First-principles data

Calculations on Cs2Rb2BeAs2 [R-3m] with RS-DDH yield a theoretical band gap of 1.9 eV.

With PBEsol, we obtain for Li₃PO₄ [P4̄3m] a formation energy of -2.3 eV/atom. When Li3PO4 (phase not stated) is measured, the formation enthalpy is -2095.8 kJ/mol (298.15 K).

Calculations on ordered Si₀.₇₅Ge₀.₂₅S [Cm] with r2SCAN+D3(BJ) (remark: doubtful: the gap is so narrow that the bands may be inverted) yield a mean electron effective mass of 0.26 m_e.

Calculations on SrMg₄Sc [F4̄3m] with r2SCAN yield a lowest optical phonon at the zone centre (negative if imaginary) of 120.0 cm⁻¹.

Calculations on TaNi₂Ga [P4/mmm] (lattice fixed to that of VNi₂Ga) with r2SCAN yield a mean distance to the nearest neighbour of 2.463 Å and a mean distance from the Ta site to its 12 nearest neighbours of 2.638 Å.

Calculations on ordered GeS₀.₅Se₁.₅ [Pmn2₁] with r2SCAN+D3(BJ) yield a formation energy of -0.2 eV/atom.

Calculations on ordered W₀.₆₂₅Mo₀.₃₇₅ [P4̄m2] with EAM (force field) yield a bulk modulus of 280 GPa.

With HSE06, we obtain for GaAlB₂Sb₄ [Pmm2] a theoretical band gap of 0.5 eV.